First-principles data

- clean rutile SnO2(110), ordered monolayer of the thiol C6H6S (R-SH → RS* + H*, R = phenyl, H* on a surface anion), 2-molecule cell, 3.11 molecules/nm²: rev-vdW-DF2 (remark: this kind of calculation missed its lab check; sensitive to the slab's thickness; such changes were mostly too negative) surface-dipole contribution to the work function change on coating (vacuum-level step, no band bending) -1.32 eV
- gaseous P(SMe)3, name: tris(methanethiolato)phosphine: ωB97M-V//ωB97X-D3(BJ) S(3p) character of the hole left by vertical ionisation 59 %, P(3p) character of the hole left by vertical ionisation 25 %, P(3s) character of the hole left by vertical ionisation 8 %, √⟨r²⟩ of the orbital emptied upon vertical ionization 2.1 Å